Simulation summary

gas-phase reaction ZnH(NEt2) → ZnH2 + EtN=CHMe | transition-state theory on PBE0-D3(BJ) (remark: not checked against measurements) | log10 k_uni (s⁻¹) in the high-pressure limit at 200 °C: -4.7 | log10 k_uni (s⁻¹) in the high-pressure limit at 300 °C: -1.4 | log10 k_uni (s⁻¹) in the high-pressure limit at 400 °C: 0.9
monoclinic (P21/c) HfO2 with Al on 12.5% and Ce on 6.25% of cation sites and compensating vacancies on 3.12% of O sites, stress-free, Hf26Al4Ce2O62 SQS supercell, one configuration | r2SCAN | tr(ε^S)/3 (static, relative): 18.6 | smallest principal component of the clamped static dielectric tensor: 16.1 | median principal value of the static relative permittivity tensor, constant strain: 18.8 | maximum principal value of the clamped static dielectric tensor (constant strain): 20.9
polar orthorhombic (Pca21) HfO2 with N on 3.12% of the anion sites and F on 3.12% of the anion sites, unstressed Hf32O60N2F2 supercell, single-domain, long axis labelled 1, positive 3 along the polarization relative to the fluorite parent phase | r2SCAN (remark: not checked against measurements) | second-order elastic constant C11: 390 GPa | second-order elastic constant C22: 415 GPa | second-order elastic constant C33: 417 GPa | second-order elastic constant C23: 137 GPa | second-order elastic constant C13: 112 GPa | second-order elastic constant C12: 147 GPa
decomposition of chemisorbed or physisorbed PH3 to surface-bound PH2 and H on Ni/Si-terminated NiSi(111) | RPBE//rev-vdW-DF2 (remark: not checked against measurements) | energy of reaction with all species adsorbed separately: -0.85 eV